First-principles data

r2SCAN+rVV10 run on amorphous SiO2 with 4.1 OH/nm², reaction O-H* + AlMe3 → O-AlMe2* + CH4 (AlMe3 = trimethylaluminium) at a full inhibitor layer of acetic acid (bound by AcOH + OH* → C2H3O2* + H2O; 3.4 per nm²), 1.45 nm² surface unit cell (remark: not checked against measurements; one patch of a glass that a learned potential made; the slab has a lower form) finished: apparent activation energy relative to the separated reactants = -0.21 eV, activation energy from the adsorbed state = 1.04 eV, change in transition-state energy on inhibition, inhibited minus uninhibited, most favourable site on each surface = 0.70 eV, energy change of reaction from isolated reactants to adsorbed products = -2.67 eV, E(separated products) − E(separated reactants) = -2.50 eV